Simulation summary

crystal	space group	system	theory	remark	result
WNi$_{8}$	I4/mmm	-	MEAM (force field)	without LO-TO splitting	maximum zone-center phonon frequency (no LO-TO splitting) 299 cm-1
Cu2SnCl6	R-3	sheet, 1 layer	HSEsol	-	calculated bandgap 2.41 eV
In$_{3}$Ga$_{4}$P$_{4}$As$_{3}$	R3m	Sb at the P position (next to 4 In), on 1 of 12 sublattice sites	MACE-MPA-0 (machine-learned potential)	-	substitution energy E$_{sub}$ 0.68 eV
pyrite-type PdN$_{2}$	-	Br at the N position, on 1 of 32 sublattice sites	vdW-DF3-opt2	-	calculated E$_{LUMO}$ − E$_{HOMO}$ 0.000 eV